[RPBE] La3Bi2Ni2O4 (space group I4/mmm), (102) surface (remark: relaxed again to a c axis 6% longer than its try's): RPBE adsorption energy of O = 0.43 eV, DFT-RPBE CO adsorption energy = -0.78 eV, E_ads(O) − E_ads(CO) (RPBE) = 1.20 eV